Computed values

| Formula | Space group | System | Method | Remark | Result |
|---|---|---|---|---|---|
| a-Si3N4 with 4.3 NH2/nm² and 4.3 NH/nm² | - | bis(acetylacetonato)dioxomolybdenum adsorbed on a full inhibitor layer of acetylacetone (enol) (bound by Hacac + NH2* → C5H7O2* + NH3; 3.4 per nm²), less one molecule per cell,, cell footprint 1.16 nm², gas pressure set to 10 Pa | transition-state theory on ωB97M-V//r²SCAN+rVV10 | not checked against measurements; crowded by its periodic images; one patch of a glass that a learned potential made; the slab has a lower form; with estimated vibrations | base-10 logarithm of the equilibrium fractional coverage of the intact adsorbate at 250 °C, without reactions -4.3 |
| Ru(0001) surface with a 1/4 ML p(2×2) oxygen adlayer in hcp hollow sites | - | C atom (bonded to 2 C and N) of intact adsorbed aniline, adsorbate coverage of 0.99 per nm² | r²SCAN ΔSCF on r²SCAN+rVV10 geometries | its lab check passed, but had no case like this | E_B(C 1s) (E_F = 0, calibrated to one experimental line) 285.43 eV |
| La in place of Hf paired with a vacancy of O at the 180° domain wall on (100) in polar orthorhombic (Pca21) Hf0.5Zr0.5O2 | - | with the tetragonal pattern reversed and the polar layers in register, cations ordered in planes that alternate along c, charge +1, defect at (0, 0, 0) and (-0.25, -0.25, 0.25) of the non-polar parent's cell, 3-fold O site, one defect per 51 Å² of wall, wall moving with oxygen crossing the cation plane | LDA on r²SCAN+rVV10 geometries | not checked against measurements | barrier to domain-wall motion in the defect-free reference, same wall area 0.138 eV |
| gas-phase metathesis TiI4 + Al(N(CH3)2)3 → Ti(N(CH3)2)I3 + Al(N(CH3)2)2I | - | - | ωB97X-D3(BJ) | - | transition-state entropy at 298 K and 1 bar (relative to the separated reactants, singlet path) -179.3 J/(mol K); zero-point contribution to the transition-state enthalpy (relative to the separated reactants, singlet path) 2.0 kJ/mol |
| borophosphosilicate glass with a 3:2:14 molar ratio of boron to phosphorus to silicon (model composition Si28B6P4O75) | - | reaction Si-O + HF → Si-F + H-O of one molecule with one Si-O bond, pre-reaction complex at one 1.6 Å bond chosen for a low-energy transition state, attacked Si bonded to 4 O, leaving O bonded to 2 Si, Si–O–Si angle 138° | r²SCAN+rVV10 | the glass is a bond-switching model | Si–O distance (attacked atom to leaving atom) 1.60 angstrom; distance between the attacked Si and the F of the molecule 3.19 angstrom; d(F_molecule–H_transferred) 0.98 angstrom; r(leaving O···transferred H) 2.31 angstrom |
| H-terminated Si(110) | - | reaction Ga(CH3)3(g) + H* → Ga(CH3)2* + CH4(g) (exchange with a surface group; the two bonds swap partners) at a surface Si atom, slab area 1.25 nm² per cell | HSE06-D3(BJ)//r²SCAN+rVV10 with a CCSD(T) cluster correction | not checked against measurements | E(pre-reaction complex) − E(surface) − E(gas-phase reactant) -0.47 eV; overall reaction energy ΔE (isolated reactants → isolated products) -0.85 eV; ΔE_rxn from separated reactants to products still adsorbed on the surface -0.99 eV; desorption energy of the gaseous byproduct 0.14 eV |
| oxygen vacancy in amorphous Ga–Zn–O (Ga:Zn = 2:1) | - | sample #8 (168 atoms), Fermi level at the CBM, relative to ½O2 | HISS | a learned potential made the glass; not checked against measurements; corrected for the glass's own relaxation | formation energy of the most stable site plus percolation barrier for migration, charge +2 6.36 eV |
| amorphous InGaZnO4 with a low mass density of 5.53 g cm⁻³ | - | Ga atom (bonded to 4 O; 3.83 Å from the defect) at an O vacancy (charge 0; the missing O was bonded to 1 Ga and 2 Zn; nearest metals Zn at 1.7 Å, Ga at 1.9 Å, Zn at 2.5 Å, Zn at 3.3 Å and Ga at 3.8 Å) | DFT (r2SCAN) | not checked against measurements; a learned potential made the glass; it may ionize in a larger cell; with the core hole its sign may differ | Ga 1s BE shift (initial state only) vs. mean Ga BE of the defect-free film 0.07 eV; initial-state Ga 1s core-level binding energy shift relative to the same atom in the defect-free structure 0.13 eV |
| otherwise H-covered Si(001)-2×1 | - | reaction Si2H6(g) → SiH3* + SiH3* (dissociative adsorption; SiH3 goes to the Si atom and SiH3 to the Ge atom) at the two atoms of one dimer (bare Si and bare Ge), 2.36 nm² cell | ωB97M-V//r²SCAN+rVV10 with a CCSD(T) cluster correction | r2SCAN+rVV10 missed its lab check on barriers | surface reaction barrier from the adsorbed reactant, E_act 0.71 eV; E_TS − E(separated reactants) 0.14 eV; E_a,rev 2.68 eV; effective energy barrier (largest climb from any state to any later state on the path) 0.71 eV |
| orthorhombic Pca2_1 ZrO2 with Y and Ce on 12.5% and 6.25% of the cation sites and compensating V_O on 3.12% of the O sites | - | unstressed, disorder represented by a single Zr26Y4Ce2O62 quasirandom cell | r²SCAN+rVV10 | the polar phase is strongly distorted | lattice parameter a 5.263 angstrom; b 5.147 angstrom; lattice parameter c 5.143 angstrom |
| breaking of the Hf-O bond in a cluster model of HfO2, Hf(OH)3-OHf(OH)3, on reaction with HF2⁻ in the aqueous phase | - | 2 additional explicit water molecules, 1 M etchant, pathway in which the metal first binds the incoming group | LC-ωPBE-D3(BJ)/SMD//B3LYP-D4 | this method missed its lab check; includes the metal's uptake of water; the metal may hold too few waters; forms with a further bridge, which can be much lower, were left out | G(INT3) − G(separated reactants) at 25 °C with the bond intact and a new non-water group bound to the metal -170.8 kJ mol⁻¹; ΔG(TS4) vs. separated reactants (Hf–O cleavage, 25 °C) -106.5 kJ mol⁻¹; ΔG of the product complex vs. separated reactants (25 °C) -122.5 kJ mol⁻¹ |
| gaseous FeF2(CO)4 | - | name: tetracarbonyldifluoroiron | B2GP-PLYP-D3(BJ)//ωB97X-D3(BJ) | not checked against measurements; spin-contaminated | anion vertical detachment energy (after anion rearrangement) 3.75 eV |
| grain-boundary Ti in fcc Cu (Σ13 symmetric tilt, plane (431), axis [-111]) | - | substitutional (Cu replaced), solute loading 1.02 atoms per nm² | DFT (r2SCAN) | - | d_min(Ti-Cu) 2.55 angstrom; net atomic charge of the Ti solute from Bader analysis 1.43 e; Δδ_n (normal expansion, relative to clean GB) 0.03 angstrom |
| clean Co(0001) | - | inhibitor layer of ethanol (bound by EtOH → C2H5O* + ½ H2), simulation cell cross-section 1.47 nm² | r²SCAN+rVV10 | this method missed its lab check on layers' densities and losses | θ_sat, until sites run out or further molecules gain over 0.5 eV less than the first 5.4 molecules per nm² |
| Ca2MgPd2 | Immm | - | DFT (r2SCAN) | not checked against measurements | G/A (ballistic) across (111) 0.551 ×10¹⁵ S/m²; direction-averaged specific Sharvin conductance 0.522 ×10¹⁵ S/m² |
| 6-atom Mo cluster on TiN(111), with a full layer of O in the places of the next N, and H on one O in three | - | energetically best mounded or standing shape | r²SCAN+rVV10 | an idealized termination | r_min(Mo-Mo) within the cluster 2.33 angstrom; d_min(O_surf) 2.16 angstrom; net Bader charge of the cluster 1.50 e; Σm_Hirshfeld over the cluster atoms (spin only) 0.0 μB; cluster–support adhesion energy, E_adh (gas-phase cluster fixed in the adsorbed geometry as reference, positive for binding) 5.25 eV |